Relaxed structures from a DFT study of Mn on Ga's site at the perfect screw dislocation in GaAs (F-43m)

They can include metastable forms and reference structures, such as a clean host or a free molecule. Learned potentials proposed many of the starting structures, and made any amorphous part.

The defect in the dipole's cell (As288Ga287Mn, charge +2, net moment 4.2 μB), relaxed in r2SCAN:
576
Lattice="21.2493 -19.6576 2.0034 20.655 19.6576 -2.0062 0 0 16.0337" pbc="T T T"
Ga 30.106 10.239 -0.985
As 27.775 9.471 -0.763
Ga 13.836 6.887 -0.668
As 13.841 9.341 -0.741
As 25.457 6.203 -0.567
Ga 16.152 10.179 -0.595
Ga 23.119 10.267 -0.573
As 16.15 12.636 -0.563
Ga 25.429 13.561 -0.604
As 18.507 6.126 -0.5
Ga 20.814 6.97 -0.486
As 20.807 9.425 -0.532
As 23.113 12.723 -0.514
Ga 18.459 13.477 -0.478
Ga 18.533 3.674 -0.348
As 18.436 15.931 -0.333
Ga 20.736 16.785 -0.305
Ga 16.426 0.381 -0.031
Ga 23.222 0.444 -0.02
Ga 40.726 0.403 0.02
As 20.662 19.235 -0.038
As 27.968 -0.359 0.113
Ga 5.791 0.483 0.109
As 25.701 -3.667 0.422
Ga 14.121 -2.953 0.39
As 5.688 2.923 0.387
Ga 35.975 3.613 0.401
Ga 27.998 -2.79 0.503
As 33.65 2.748 0.531
Ga 8.004 3.695 0.626
As 11.852 -3.88 0.695
As 8.008 6.161 0.743
Ga 11.811 -6.295 0.77
As 30.398 -6.948 0.862
Ga 31.286 6.942 0.87
As 10.334 9.399 0.996
As 31.287 9.401 0.965
As 9.459 -6.965 1.111
Ga 10.328 6.936 1.074
Ga 32.701 -6.13 1.194
Ga 28.923 3.717 1.155
As 28.956 6.172 1.174
Ga 12.662 10.176 1.211
As 32.674 -3.63 1.271
As 12.726 2.784 1.339
Ga 26.612 10.285 1.28
As 15.016 6.089 1.38
Ga 24.292 7.006 1.448
As 17.321 9.38 1.425
As 24.292 9.461 1.416
As 26.615 12.745 1.354
Ga 14.975 13.454 1.423
Ga 7.043 -2.765 1.521
Ga 15.028 3.631 1.531
As 21.984 6.161 1.528
Ga 17.327 6.923 1.481
Ga 19.633 10.219 1.473
As 19.624 12.674 1.52
Ga 21.932 13.517 1.514
As 4.741 -3.637 1.577
Ga 35.012 -2.911 1.576
As 26.628 2.926 1.571
As 10.714 -0.567 1.666
As 19.705 2.852 1.693
Ga 22.002 3.707 1.676
As 21.9 15.97 1.671
As 34.835 -0.462 1.872
Ga 12.947 0.369 1.928
Ga 26.627 0.489 1.912
As 17.499 -0.453 2.04
As 24.372 -0.399 2.025
Ga 2.285 0.439 1.997
Ga 19.787 0.405 1.995
Ga 37.186 0.378 1.99
As 6.962 -0.331 2.092
As 20.006 -16.805 2.286
Ga 22.31 -15.953 2.305
As 22.199 -3.69 2.314
Ga 17.568 -2.906 2.29
As 22.284 -13.499 2.447
As 15.267 -3.752 2.411
Ga 24.502 -2.846 2.358
As 37.157 2.819 2.363
Ga 4.534 3.73 2.408
Ga 17.625 -12.742 2.485
Ga 24.595 -12.665 2.524
As 17.618 -10.284 2.543
Ga 19.932 -9.445 2.499
As 19.921 -6.987 2.454
Ga 15.277 -6.207 2.543
Ga 22.231 -6.148 2.464
As 15.306 -13.582 2.573
As 24.591 -10.205 2.559
As 26.906 -6.911 2.63
Ga 10.612 -2.913 2.615
Ga 12.963 -9.48 2.75
Ga 26.905 -9.368 2.696
As 29.236 -3.631 2.654
As 9.176 3.014 2.728
Ga 32.516 3.617 2.686
As 12.965 -7.03 2.77
Ga 29.236 -6.109 2.814
As 32.47 6.085 2.805
Ga 30.111 10.243 3.021
Ga 9.078 0.609 3.071
As 11.521 6.107 3.145
As 33.913 -7.026 3.19
Ga 8.288 -6.098 3.18
As 30.132 2.997 3.17
Ga 11.523 3.64 3.239
Ga 27.787 6.982 3.225
As 27.787 9.444 3.242
Ga 13.838 6.915 3.34
As 13.83 9.377 3.264
As 8.314 -3.628 3.358
Ga 31.533 -2.958 3.364
As 25.464 6.192 3.444
Ga 16.148 10.191 3.41
Ga 23.115 10.258 3.435
As 16.142 12.649 3.439
Ga 25.424 13.552 3.397
As 18.499 6.114 3.509
Ga 20.808 6.961 3.523
As 20.803 9.416 3.476
As 23.11 12.714 3.492
Ga 18.453 13.486 3.528
As 36.213 -3.745 3.554
Ga 3.546 -2.832 3.638
As 16.217 2.809 3.595
Ga 25.469 3.744 3.584
Ga 38.518 -2.901 3.684
As 23.175 2.889 3.699
Ga 18.524 3.658 3.662
As 18.427 15.942 3.672
Ga 20.729 16.794 3.705
Ga 29.833 0.734 3.833
As 38.445 -0.448 3.927
As 3.391 -0.393 3.983
As 20.96 -0.425 4.019
As 27.747 -0.396 4.028
Ga 16.265 0.371 3.986
Ga 23.233 0.442 3.995
Ga 40.743 0.405 3.986
As 20.641 19.243 3.977
As 13.938 -0.482 4.08
Ga 5.657 0.44 4.07
Ga 33.91 0.403 4.051
As 23.481 -16.77 4.285
Ga 18.821 -15.998 4.315
As 18.735 -3.727 4.308
Ga 21.033 -2.876 4.287
As 25.681 -3.653 4.434
Ga 14.077 -2.927 4.397
As 5.711 2.908 4.396
Ga 35.998 3.643 4.436
As 18.797 -13.542 4.469
As 25.761 -13.474 4.535
Ga 21.111 -12.7 4.458
As 21.102 -10.242 4.506
Ga 23.416 -9.407 4.547
As 16.449 -7.023 4.533
As 23.404 -6.947 4.494
Ga 18.757 -6.183 4.452
As 31.708 -0.615 4.477
Ga 14.143 -12.768 4.625
Ga 16.453 -9.479 4.564
Ga 25.718 -6.116 4.592
Ga 28.001 -2.851 4.552
As 33.685 2.802 4.619
Ga 28.075 -12.658 4.71
As 14.14 -10.316 4.704
As 28.075 -10.205 4.721
As 11.744 -3.664 4.681
Ga 7.998 3.832 4.686
Ga 11.758 -6.149 4.77
As 7.987 6.253 4.767
As 30.409 -6.975 4.874
Ga 31.293 6.933 4.881
Ga 30.401 -9.433 4.952
As 10.337 9.409 5.008
As 31.287 9.394 4.967
As 9.449 -6.951 5.126
Ga 10.332 6.95 5.081
Ga 32.764 -6.312 5.198
As 28.963 6.168 5.207
As 32.808 -3.89 5.278
Ga 28.929 3.717 5.331
Ga 12.667 10.17 5.253
Ga 26.605 10.28 5.273
As 12.719 2.734 5.377
As 15.009 6.072 5.382
As 17.318 9.377 5.427
As 24.289 9.454 5.421
As 26.6 12.735 5.358
Ga 14.985 13.442 5.446
Ga 7.061 -2.809 5.495
Ga 15.024 3.608 5.545
As 21.983 6.159 5.535
Ga 17.321 6.918 5.487
Ga 24.291 7 5.457
Ga 19.631 10.22 5.477
As 19.625 12.678 5.522
Ga 21.937 13.523 5.517
As 4.746 -3.653 5.576
Ga 35.082 -2.953 5.581
As 26.623 2.918 5.607
Ga 9.041 0.555 5.676
As 19.709 2.852 5.7
Ga 22.007 3.706 5.685
As 21.91 15.98 5.672
As 35.148 -0.5 5.916
As 17.507 -0.459 5.99
As 6.832 -0.389 6.022
As 24.373 -0.395 6.049
Ga 2.28 0.442 6.037
Ga 19.79 0.403 5.976
Ga 37.393 0.383 6.003
Ga 26.636 0.488 6.013
Ga 12.85 0.329 6.141
As 20.003 -16.806 6.285
Ga 22.307 -15.959 6.305
As 22.199 -3.688 6.33
Ga 17.561 -2.908 6.286
As 15.262 -3.76 6.393
Ga 24.5 -2.841 6.385
As 37.2 2.816 6.372
Ga 4.531 3.729 6.389
As 22.285 -13.504 6.452
Ga 17.631 -12.731 6.498
Ga 24.596 -12.667 6.533
Ga 19.934 -9.439 6.511
As 19.922 -6.983 6.468
Ga 15.275 -6.214 6.538
Ga 22.232 -6.145 6.478
As 15.316 -13.562 6.599
As 17.621 -10.275 6.557
As 24.586 -10.211 6.567
As 26.896 -6.938 6.633
Ga 12.96 -9.483 6.724
Ga 26.905 -9.397 6.699
As 12.957 -7.028 6.717
As 29.227 -3.68 6.661
As 9.17 2.868 6.66
Ga 29.219 -6.143 6.815
Ga 10.61 -3.015 6.826
Ga 32.439 3.649 6.759
As 32.462 6.109 6.832
As 31.693 -0.648 7.01
Ga 30.106 10.236 7.027
As 10.696 -0.59 7.087
As 11.506 6.098 7.148
Ga 8.267 -6.108 7.197
Ga 31.579 -3.078 7.193
Ga 11.477 3.637 7.214
Ga 27.768 7.021 7.23
As 27.775 9.467 7.24
As 33.92 -7.037 7.263
As 30.128 2.856 7.288
Ga 13.837 6.884 7.347
As 13.842 9.337 7.274
As 8.271 -3.651 7.396
Ga 16.153 10.176 7.421
Ga 23.117 10.267 7.439
Ga 25.426 13.564 7.404
As 18.505 6.127 7.515
As 25.46 6.192 7.454
Ga 20.813 6.97 7.529
As 20.805 9.426 7.483
As 16.153 12.633 7.453
As 23.111 12.724 7.5
Ga 18.461 13.476 7.538
As 36.225 -3.761 7.591
Ga 3.559 -2.82 7.638
As 16.239 2.817 7.61
Ga 25.471 3.742 7.622
Ga 38.525 -2.908 7.707
As 23.173 2.891 7.715
Ga 18.534 3.674 7.668
As 18.44 15.931 7.685
Ga 20.739 16.787 7.712
Ga 33.855 0.338 7.86
As 38.475 -0.46 7.995
As 3.485 -0.377 7.996
As 20.935 -0.417 8.035
Ga 16.428 0.382 7.986
Ga 23.225 0.445 8.019
Ga 40.75 0.406 8.025
As 20.665 19.236 7.98
As 14.188 -0.503 8.065
As 27.783 -0.392 8.058
Ga 5.789 0.484 8.124
As 23.474 -16.766 8.295
Ga 18.843 -15.985 8.327
As 18.723 -3.718 8.316
Ga 21.024 -2.869 8.298
Ga 29.997 0.558 8.32
As 25.696 -3.662 8.442
Ga 14.121 -2.953 8.406
As 5.687 2.923 8.403
Ga 35.992 3.617 8.43
As 18.81 -13.534 8.477
As 25.764 -13.473 8.546
Ga 21.12 -12.695 8.465
As 21.107 -10.24 8.513
As 16.439 -7.011 8.544
As 23.408 -6.948 8.503
Ga 18.75 -6.175 8.461
Ga 14.136 -12.742 8.642
Ga 16.447 -9.469 8.575
Ga 23.419 -9.405 8.557
Ga 25.722 -6.119 8.598
Ga 28.006 -2.823 8.551
As 33.682 2.741 8.592
Ga 8.003 3.693 8.642
As 14.124 -10.281 8.714
As 28.075 -10.187 8.747
As 11.852 -3.881 8.711
Ga 28.071 -12.637 8.754
Ga 11.811 -6.296 8.785
As 8.008 6.159 8.76
As 30.406 -6.958 8.884
Ga 31.29 6.971 8.9
Ga 30.408 -9.423 8.967
As 10.335 9.393 9.015
As 31.292 9.424 8.983
As 9.459 -6.967 9.124
Ga 10.328 6.933 9.092
Ga 32.727 -6.193 9.22
As 28.946 6.259 9.204
Ga 12.668 10.156 9.236
As 32.735 -3.719 9.303
Ga 28.964 3.836 9.278
Ga 26.605 10.302 9.28
As 12.725 2.785 9.356
As 15.014 6.091 9.398
As 17.32 9.381 9.443
As 24.29 9.466 9.427
As 26.612 12.757 9.361
Ga 14.982 13.442 9.446
Ga 7.041 -2.764 9.536
Ga 15.027 3.633 9.547
As 21.981 6.165 9.543
Ga 17.327 6.924 9.497
Ga 24.289 7.011 9.462
Ga 19.632 10.22 9.489
As 19.622 12.676 9.538
Ga 21.931 13.519 9.53
As 4.738 -3.634 9.589
Ga 35.056 -2.937 9.591
As 26.673 2.936 9.617
As 10.713 -0.566 9.679
As 19.705 2.855 9.71
Ga 22.001 3.711 9.695
As 21.898 15.972 9.69
As 34.959 -0.486 9.889
Ga 12.946 0.37 9.943
Ga 2.286 0.44 10.015
Ga 19.787 0.409 10.019
Ga 37.268 0.38 9.999
Ga 26.665 0.489 10.028
As 17.499 -0.45 10.059
As 24.396 -0.384 10.068
As 6.958 -0.33 10.109
As 20.015 -16.803 10.299
Ga 22.315 -15.95 10.319
As 22.207 -3.683 10.332
Ga 17.569 -2.902 10.308
As 15.269 -3.748 10.428
Ga 24.511 -2.834 10.388
As 37.185 2.819 10.382
Ga 4.535 3.73 10.425
As 22.287 -13.496 10.463
Ga 17.631 -12.738 10.503
Ga 24.597 -12.662 10.541
Ga 19.935 -9.44 10.516
As 19.925 -6.982 10.471
Ga 22.235 -6.141 10.482
As 15.315 -13.578 10.596
As 17.622 -10.279 10.56
As 24.593 -10.202 10.576
As 26.91 -6.907 10.644
Ga 15.28 -6.201 10.56
Ga 10.612 -2.91 10.629
Ga 26.906 -9.365 10.713
As 29.264 -3.623 10.672
As 9.175 3.013 10.745
Ga 32.49 3.661 10.723
Ga 12.969 -9.469 10.768
As 12.969 -7.021 10.787
Ga 29.237 -6.1 10.827
As 32.484 6.122 10.828
Ga 30.124 0.627 10.899
Ga 30.112 10.265 11.037
Ga 9.076 0.608 11.086
As 33.925 -7.053 11.224
Ga 8.288 -6.093 11.192
As 30.144 3.042 11.241
As 11.521 6.106 11.164
Ga 27.757 7.063 11.235
Ga 31.596 -2.972 11.335
Ga 11.522 3.639 11.257
As 13.831 9.374 11.293
As 27.774 9.504 11.253
As 8.314 -3.624 11.372
Ga 13.839 6.913 11.362
Ga 16.149 10.189 11.432
Ga 23.115 10.262 11.449
Ga 25.425 13.552 11.413
As 18.499 6.117 11.525
As 25.459 6.207 11.458
Ga 20.807 6.964 11.539
As 20.804 9.419 11.492
As 16.141 12.646 11.467
As 23.11 12.716 11.508
As 36.226 -3.76 11.583
As 16.214 2.812 11.611
Ga 25.474 3.754 11.597
Ga 18.452 13.485 11.55
Ga 38.525 -2.906 11.707
Ga 3.544 -2.832 11.656
As 23.178 2.901 11.717
Ga 18.52 3.662 11.677
As 18.423 15.941 11.701
Ga 20.725 16.792 11.728
As 38.463 -0.454 11.961
As 3.387 -0.393 12.004
As 20.967 -0.418 12.041
Ga 16.261 0.374 12.002
Ga 33.99 0.385 12.014
Ga 40.754 0.404 12.013
Ga 23.24 0.456 12.018
As 20.635 19.242 12.009
As 13.936 -0.479 12.096
As 28.018 -0.29 12.084
Ga 5.654 0.441 12.089
As 31.797 -0.628 12.198
As 23.482 -16.769 12.302
Ga 18.838 -15.991 12.333
As 18.74 -3.721 12.325
Ga 21.039 -2.87 12.304
As 25.719 -3.626 12.444
Ga 14.078 -2.923 12.414
As 5.709 2.909 12.414
Ga 36.008 3.646 12.446
As 18.808 -13.536 12.486
Ga 21.119 -12.693 12.475
As 21.109 -10.234 12.522
As 16.455 -7.014 12.55
As 23.417 -6.934 12.51
Ga 18.763 -6.176 12.469
Ga 28.033 -2.766 12.548
As 25.761 -13.473 12.552
Ga 14.155 -12.748 12.644
Ga 16.462 -9.468 12.581
Ga 23.423 -9.396 12.564
Ga 25.732 -6.094 12.605
As 33.707 2.792 12.606
Ga 28.074 -12.658 12.726
As 14.15 -10.299 12.721
As 28.074 -10.205 12.737
As 11.744 -3.655 12.697
Ga 7.997 3.832 12.703
Ga 11.76 -6.138 12.786
As 7.987 6.254 12.783
As 30.406 -6.974 12.888
Ga 31.291 6.972 12.892
Ga 30.399 -9.43 12.967
As 10.336 9.412 13.024
As 31.292 9.426 12.982
As 9.45 -6.933 13.141
Ga 10.332 6.953 13.098
Ga 32.76 -6.318 13.219
As 28.94 6.275 13.194
As 32.804 -3.905 13.286
Ga 28.943 3.856 13.302
Ga 12.662 10.18 13.278
Ga 26.601 10.292 13.303
As 12.718 2.735 13.394
As 15.01 6.072 13.403
As 17.32 9.377 13.448
As 24.287 9.462 13.439
As 26.6 12.744 13.382
Ga 7.061 -2.808 13.511
Ga 17.322 6.918 13.506
Ga 24.287 7.01 13.47
Ga 19.633 10.219 13.496
As 19.627 12.677 13.542
Ga 14.975 13.449 13.468
Ga 21.939 13.522 13.536
As 4.747 -3.653 13.593
Ga 35.067 -2.961 13.595
As 26.648 2.944 13.609
Ga 15.024 3.608 13.564
As 21.981 6.164 13.552
Ga 9.041 0.556 13.693
As 19.703 2.855 13.713
Ga 21.999 3.711 13.696
As 21.911 15.978 13.691
As 35.139 -0.508 13.937
As 17.503 -0.457 14.004
As 6.832 -0.388 14.039
Ga 19.783 0.406 13.988
Ga 37.382 0.377 14.03
As 24.408 -0.392 14.054
Ga 2.276 0.439 14.062
Ga 26.67 0.491 14.065
Ga 12.848 0.33 14.16
As 20.01 -16.806 14.305
Ga 22.312 -15.958 14.324
As 22.213 -3.68 14.343
Ga 17.563 -2.905 14.301
As 15.264 -3.754 14.409
Ga 24.521 -2.842 14.396
Mn 29.454 0.623 14.398
As 37.199 2.813 14.387
Ga 4.531 3.729 14.407
As 22.287 -13.503 14.47
Ga 17.639 -12.725 14.514
Ga 19.94 -9.434 14.527
As 19.93 -6.977 14.484
Ga 22.24 -6.139 14.492
As 15.326 -13.557 14.613
Ga 24.598 -12.665 14.55
As 17.627 -10.269 14.573
As 24.588 -10.209 14.583
As 26.896 -6.935 14.646
Ga 15.28 -6.207 14.555
Ga 12.967 -9.466 14.739
Ga 26.905 -9.394 14.714
As 12.962 -7.015 14.733
As 29.217 -3.672 14.657
As 31.598 -0.575 14.71
As 9.17 2.869 14.677
Ga 32.444 3.674 14.704
Ga 29.215 -6.13 14.825
Ga 10.61 -3.012 14.844
As 32.471 6.128 14.829
Ga 31.549 -2.988 15.135
As 10.695 -0.588 15.107
Ga 8.267 -6.103 15.217
As 30.132 2.908 15.157
Ga 11.477 3.638 15.232
As 11.506 6.1 15.165
As 33.909 -7.023 15.291
Ga 27.77 7.026 15.259
As 8.271 -3.647 15.414
As 36.202 -3.753 15.619
As 16.239 2.816 15.627
Ga 25.455 3.754 15.597
Ga 38.505 -2.907 15.73
Ga 3.561 -2.824 15.658
As 23.164 2.892 15.721
Ga 33.738 0.342 15.811
As 38.442 -0.46 16.034
As 3.487 -0.38 16.016
As 20.933 -0.417 16.039
As 14.187 -0.503 16.082
As 23.474 -16.767 16.315
Ga 18.842 -15.986 16.345
As 18.725 -3.717 16.331
Ga 21.027 -2.869 16.308
As 18.81 -13.535 16.494
Ga 21.12 -12.696 16.482
As 21.108 -10.241 16.53
As 23.41 -6.949 16.52
Ga 18.753 -6.173 16.477
As 25.764 -13.472 16.563
Ga 14.141 -12.729 16.65
Ga 16.451 -9.464 16.59
Ga 23.42 -9.406 16.574
As 16.442 -7.008 16.559
Ga 25.724 -6.122 16.613
As 14.129 -10.271 16.727
Ga 28.071 -12.634 16.771
As 28.075 -10.183 16.763
Ga 30.408 -9.415 16.982
